Formula  Space group  Functional  Result
Ni₆SiB₂  No. 71  r2SCAN  interband ε2 (0.5 eV) 102; interband ε2 (0.75 eV) 72; interband ε2 (1 eV) 43; interband ε2 (1.25 eV) 29; interband ε2 (1.5 eV) 24; interband ε2 (2 eV) 19
AlMo₄V₅  No. 123  r2SCAN  interband ε2 (0.5 eV) 141; interband ε2 (0.75 eV) 93; interband ε2 (1 eV) 61; interband ε2 (1.25 eV) 49; interband ε2 (1.5 eV) 39; interband ε2 (2 eV) 27
Ta₂CSe₂  No. 166  r2SCAN+rVV10  interband ε2 (0.5 eV) 43; interband ε2 (0.75 eV) 41; interband ε2 (1 eV) 26; interband ε2 (1.25 eV) 12; interband ε2 (1.5 eV) 7.3; interband ε2 (2 eV) 7.5
Rh2Be7  Cmcm  r2SCAN  interband ε2 (0.5 eV) 53; interband ε2 (0.75 eV) 36; interband ε2 (1 eV) 38; interband ε2 (1.25 eV) 34; interband ε2 (1.5 eV) 24; interband ε2 (2 eV) 21
IrSr₂Ge₂  No. 12  r2SCAN  interband ε2 (0.5 eV) 51; interband ε2 (0.75 eV) 25; interband ε2 (1 eV) 14; interband ε2 (1.25 eV) 13; interband ε2 (1.5 eV) 14; interband ε2 (2 eV) 11
RuVTa  No. 107  r2SCAN  interband ε2 (0.5 eV) 103; interband ε2 (0.75 eV) 59; interband ε2 (1 eV) 39; interband ε2 (1.25 eV) 30; interband ε2 (1.5 eV) 27; interband ε2 (2 eV) 31
WAlGe  P3212  r2SCAN  interband ε2 (3 eV) 17; interband ε2 (5 eV) 19
La7Bi3N2  I4/mmm  r2SCAN+rVV10  interband ε2 (3 eV) 11; interband ε2 (5 eV) 9.9
Sn₂Y₅Ge₂  No. 64  r2SCAN  interband ε2 (0.5 eV) 16; interband ε2 (0.75 eV) 24; interband ε2 (1 eV) 30; interband ε2 (1.25 eV) 21; interband ε2 (1.5 eV) 19; interband ε2 (2 eV) 13
BiRh₂Ca₂  No. 15  r2SCAN  interband ε2 (0.5 eV) 51; interband ε2 (0.75 eV) 29; interband ε2 (1 eV) 25; interband ε2 (1.25 eV) 24; interband ε2 (1.5 eV) 26; interband ε2 (2 eV) 15
Zn₆AgMg₂  No. 12  r2SCAN  interband ε2 (0.5 eV) 107; interband ε2 (0.75 eV) 73; interband ε2 (1 eV) 55; interband ε2 (1.25 eV) 40; interband ε2 (1.5 eV) 36; interband ε2 (2 eV) 29
GaPtMg  No. 194  r2SCAN  interband ε2 (0.5 eV) 65; interband ε2 (0.75 eV) 55; interband ε2 (1 eV) 30; interband ε2 (1.25 eV) 20; interband ε2 (1.5 eV) 19; interband ε2 (2 eV) 9.2
AlIn₃Ca₄  No. 123  r2SCAN  interband ε2 (0.5 eV) 7.0; interband ε2 (0.75 eV) 7.8; interband ε2 (1 eV) 12; interband ε2 (1.25 eV) 15; interband ε2 (1.5 eV) 20; interband ε2 (2 eV) 12
Ga₃Sr₃Si₂  No. 63  r2SCAN  interband ε2 (3 eV) 14; interband ε2 (5 eV) 6.5
Zn₄Zr₅Mg  No. 123  r2SCAN  interband ε2 (3 eV) 15; interband ε2 (5 eV) 6.3
In₃Ca₄Ge  No. 123  r2SCAN  interband ε2 (0.5 eV) 59; interband ε2 (0.75 eV) 25; interband ε2 (1 eV) 21; interband ε2 (1.25 eV) 14; interband ε2 (1.5 eV) 17; interband ε2 (2 eV) 9.4
Al₂RhSc₃  No. 123  r2SCAN  interband ε2 (0.5 eV) 24; interband ε2 (0.75 eV) 18; interband ε2 (1 eV) 16; interband ε2 (1.25 eV) 22; interband ε2 (1.5 eV) 28; interband ε2 (2 eV) 26
Zr₂MgAs₂  No. 127  r2SCAN  interband ε2 (0.5 eV) 32; interband ε2 (0.75 eV) 25; interband ε2 (1 eV) 18; interband ε2 (1.25 eV) 11; interband ε2 (1.5 eV) 19; interband ε2 (2 eV) 17
CuZnSn2As4  I-4  r2SCAN+rVV10  interband ε2 (3 eV) 8.9; interband ε2 (5 eV) 12
PtPd₄Ti  No. 65  r2SCAN  interband ε2 (0.5 eV) 57; interband ε2 (0.75 eV) 48; interband ε2 (1 eV) 45; interband ε2 (1.25 eV) 41; interband ε2 (1.5 eV) 39; interband ε2 (2 eV) 39
AlZnNi₆  No. 123  r2SCAN  interband ε2 (0.5 eV) 34; interband ε2 (0.75 eV) 58; interband ε2 (1 eV) 61; interband ε2 (1.25 eV) 46; interband ε2 (1.5 eV) 34; interband ε2 (2 eV) 21
SnGa₂Co₂  No. 164  r2SCAN  interband ε2 (3 eV) 12; interband ε2 (5 eV) 15
Al₂Pd₈Zr  No. 71  r2SCAN  interband ε2 (0.5 eV) 57; interband ε2 (0.75 eV) 40; interband ε2 (1 eV) 28; interband ε2 (1.25 eV) 24; interband ε2 (1.5 eV) 25; interband ε2 (2 eV) 23
MgZr4Rh  P4/mmm  r2SCAN  interband ε2 (3 eV) 14; interband ε2 (5 eV) 8.7
Sc5NS4  I4/mmm  r2SCAN  interband ε2 (3 eV) 1.5; interband ε2 (5 eV) 6.2
ThCoBN  P4/nmm  r2SCAN  interband ε2 (3 eV) 13; interband ε2 (5 eV) 5.4
Pd₇ScTe₂  No. 139  r2SCAN  interband ε2 (0.5 eV) 33; interband ε2 (0.75 eV) 27; interband ε2 (1 eV) 34; interband ε2 (1.25 eV) 29; interband ε2 (1.5 eV) 38; interband ε2 (2 eV) 27
Ag₂Mg₂Sc  No. 65  r2SCAN  interband ε2 (0.5 eV) 49; interband ε2 (0.75 eV) 50; interband ε2 (1 eV) 36; interband ε2 (1.25 eV) 23; interband ε2 (1.5 eV) 16; interband ε2 (2 eV) 15
ZnRbFr₂F₆  No. 225  r2SCAN  interband ε2 (3 eV) 0.04; interband ε2 (5 eV) 0.00
AuRh₂Ca₃  No. 123  r2SCAN  interband ε2 (0.5 eV) 58; interband ε2 (0.75 eV) 66; interband ε2 (1 eV) 33; interband ε2 (1.25 eV) 24; interband ε2 (1.5 eV) 19; interband ε2 (2 eV) 11
VCrIrPt  Pmmm  r2SCAN  interband ε2 (3 eV) 28; interband ε2 (5 eV) 7.8
AlCu₂Zr₂  No. 65  r2SCAN  interband ε2 (3 eV) 12; interband ε2 (5 eV) 8.2